GW (G₀W₀@PBE) run on NaLi2H3 (P-3m1) finished: theoretical direct band gap = 5.890 eV
DFT (PBE) run on trigonal ZrRbCsF₆ (P3m1) finished: cell volume per atom = 19.9 A^3/atom